crystal & symmetry & case & functional & remark & ionization potential (IP) [eV] & experiment \\
\hline
(010) YScN2 surface & C2/m, No. 12 & 6.7 Å thin film & PBE & - & 3.06 & - \\
NbS2Cl2 & C2/m & sheet, 2 layers & PBE+D3(BJ) & - & 5.54 & - \\
(010) CsGaSe3 surface & P2_1/c, No. 14 & 19.2 Å thin film & LDA & - & 4.50 & - \\
Bi2Te2Se & R-3m, No. 166 & sheet, 1L nanosheet & PBE & - & 5.35 & - \\
(100) Ge2Si5C surface & I-4, No. 82 & 13.2 Å thin film & SCAN & - & 5.04 & - \\
1T-SnSe2 & P-3m1, No. 164 & sheet, 5 ML & LDA & - & 5.85 & - \\
BiSbSe3 & - & neutral point defect V_Se (next to 3 Bi and 3 Sb) in a sheet, 35 atoms per supercell & PBE0@PBE & doubtful & 6.02 & - \\
BiSbSTe2 & - & sheet & PW91 & doubtful & 6.02 & - \\
(010) In3P2Sb surface & Imm2, No. 44 & 6.4 Å thin film & HSE06 & - & 4.91 & - \\
(001) LiAlO2 surface & P4_12_12, No. 92 & 7.8 Å thin film & PBEsol & - & 6.33 & - \\
(11-20) In2AlAs3 surface & P3m1, No. 156 & 4.3 Å thin film & PBE & - & 5.29 & - \\
KTiPBr & R3m & (11-20) surface, 5.7 Å film & PBEsol & doubtful: the cells may differ in a second way, such as a distortion that only some of them made, so their differences needn't come from the stated change & 3.42 & - \\
InGaSeTe & - & sheet & BLYP & doubtful & 4.61 & - \\
Janus SnSSe & P3m1, No. 156 & sheet, 2 ML & LDA & doubtful & 6.79 & - \\
(100) LaYV2O8 surface & I-4m2, No. 119 & 7.3 Å thin film & PBEsol & - & 7.18 & - \\
(11-20) Ga2AlP2Sb surface & P3m1, No. 156 & 8.1 Å thin film & PBEsol & - & 5.07 & - \\
(110) HP3-SiS2 surface & - & 12.0 Å thin film & PBE+D3 & - & 6.53 & - \\
CdZnSSe & P3m1 & (11-20) surface, 6.2 Å film & PBEsol+D3(BJ) & - & 6.02 & - \\
(110) B1 SrTe surface & - & 11.7 Å thin film & PW91 & - & 4.05 & - \\
(100) ordered Sn0.5Si0.5O2 surface & Pmn2_1, No. 31 & 7.4 Å thin film & PBEsol & - & 6.48 & - \\
(11-20) ordered Ga0.6Al0.4P surface & R3m, No. 160 & 3.9 Å thin film & revPBE & - & 5.56 & - \\
BN & P-6m2 & sheet, 2 layers & HSE06 & doubtful & 6.68 & - \\
halite (NaCl) & - & (110) face, 10.0 Å thin film & HSE06@PBE & - & 7.26 & NaCl (Fm-3m): ionisation energy = 8.54 eV (photoelectric threshold) \\
Sn3SSe5 & Cm, No. 8 & sheet, 2 ML & LDA & doubtful & 6.17 & - \\
wurtzite GaSb & P63mc & (11-20) surface, 10.7 Å film & PBE+D3 & - & 4.59 & GaSb (F-43m): ionisation energy = 4.91 eV \\
(110) rock-salt NaBr surface & - & 4.3 Å thin film & SCAN & - & 6.58 & - \\
SnGeS2Se2 & Pm & sheet, 2 layers & PBE0@PBE & doubtful & 6.47 & - \\
(11-20) KSr2AsI2 surface & P-6m2, No. 187 & 4.5 Å thin film & PBEsol & - & 3.55 & - \\
Ga3AlAs4 & Cm & (010) surface, 4.1 Å film & AM05 & - & 5.22 & - \\
(010) HfSnO4 surface & Pnc2, No. 30 & 4.9 Å thin film & r2SCAN & - & 7.96 & - \\
(11-20) CaMgTe2 surface & P3m1, No. 156 & 7.1 Å thin film & HSE06 & - & 5.82 & - \\
(001) CaC2 surface & I4/mmm, No. 139 & 15.8 Å thin film & r2SCAN & - & 6.36 & - \\